Simulation summary

According to r²SCAN+rVV10, Na₂ErYTe₄ (P2/m) has a V/N of 30.8 Å^3/atom. At the r²SCAN shifted to the HSE06 gap level, BiCrPoO₆ (P3̄1c) shows a calculated excess of the optical onset over the energy gap of 0.04 eV, a photon energy at which the direct absorption coefficient reaches 10 μm⁻¹ of 1.67 eV, an α_dir(589 nm) of 45 per μm and a η_max of an ideal 0.5 μm thick solar cell (direct transitions only) of 30.9 %. At the r²SCAN level, K₃Mg₂₀In₁₄ (Pm3̄m) shows an avg. Bader charge (K) of 0.73 e, an avg. Bader charge (Mg) of 1.35 e and an avg. Bader charge (In) of -2.09 e. At the r²SCAN level, BaIr₂PdGa₄ (R3̄m) shows a product of resistivity and electron mean free path along the least favourable axis of 61.5 ×10⁻¹⁶ Ω m².